Computed values

crystal & symmetry & system & theory & remark & CBM effective mass [m_e] \\
\hline
CdAl$_4$As$_4$Se & Cm & - & PBEsol & doubtful & 0.16 \\
InGaS$_3$ & Cmc2$_1$ & two-dimensional crystal, 2 monolayers & rev-vdW-DF2 & - & 0.23 \\
BaPdO3 & P63mc & - & HSE06 & - & 1.44 \\
ordered Hf$_{0.5}$Zr$_{0.5}$Mo$_2$O$_8$ & Pm & - & r2SCAN & - & 0.93 \\